First-principles data

Task: estimate the r2SCAN+SOC result for Rb2B12H12 (Fm-3).
Answer: energy separation of the spin-split valence bands 0.00 meV, valence-band spin-splitting coefficient α 0.00 eV Å, spin splitting ΔCB 0.00 meV and coefficient α of the linear-in-k spin splitting in the conduction band 0.00 eV Å

Q: What does r2SCAN+SOC give for triclinic LiClF (P-1)?
A: The energy separation of the spin-split valence bands is 0.00 meV, the valence-band spin-splitting coefficient α is 0.00 eV Å, the spin splitting ΔCB is 0.00 meV and the coefficient α of the linear-in-k spin splitting in the conduction band is 0.00 eV Å.